With r2SCAN, we obtain for Ga2Pd9Sr (I41/amd) an E_form of -0.5 eV per atom.
Calculations on Ti2CuSe4 (C2/m) with r2SCAN yield a single-crystal elastic constant C46 of -14.8 GPa.
Calculations on K3TlI4 (I4/mmm) with r2SCAN+rVV10 yield a me* of 0.42 m_e.
Calculations on UKS3 (Pm-3m) with r2SCAN+rVV10 yield a K-site Vzz of 0.00 ×10²¹ V/m², a U-site Vzz of 0.00 ×10²¹ V/m², a S-site Vzz of -0.143 ×10²¹ V/m², an asymmetry parameter of the electric field gradient at S of 0.00, a modulus of the sulfur nuclear quadrupole coupling e²Qq/h of 0.240 MHz and a highest-frequency S NQR line of 0.120 MHz.
With r2SCAN, we obtain for Cu3MnTe2S2 (Cmm2) a Mn-site Vzz of 0.50 ×10²¹ V/m², an asymmetry parameter of the electric field gradient at Mn of 0.27, a modulus of the manganese nuclear quadrupole coupling e²Qq/h of 4.00 MHz, a highest-frequency Mn NQR line of 1.18 MHz, a Te-site Vzz of 5.45 ×10²¹ V/m² and an asymmetry parameter of the electric field gradient at Te of 0.53.
Calculations on Ga2RhSc2 (P4/mbm) with r2SCAN yield a Ga-site Vzz of -2.11 ×10²¹ V/m², an asymmetry parameter of the electric field gradient at Ga of 0.20, a modulus of the gallium nuclear quadrupole coupling e²Qq/h of 8.71 MHz and a highest-frequency Ga NQR line of 4.38 MHz.
With r2SCAN+U, we obtain for FrBa2Co2F9 (R3m) a total magnetic moment per atom of 0.0 Bohr magnetons per atom.
Calculations on Ir6NbTi5 (Immm) with r2SCAN yield a reflectance at a wavelength of 450 nm of 57 %, a reflectance at a wavelength of 550 nm of 59 %, a reflectance at a wavelength of 633 nm of 58 % and a reflectance at a wavelength of 650 nm of 58 %.